low-density a-InGaZnO₄ (ρ = 5.53 g/cm³), Ga atom (bonded to 5 O; 3.86 Å from the defect) at interstitial H (charge -1; as H on metal; nearest metals Ga at 1.7 Å, Zn at 1.8 Å, Zn at 2.1 Å, Zn at 3.3 Å and Ga at 3.7 Å); HSE06 on r2SCAN geometries (remark: such values missed their lab check; a learned potential made the glass; usually not the lowest form at this charge; includes a lasting rearrangement of the glass); quadrupole coupling C_Q of ⁷¹Ga: -11.6 MHz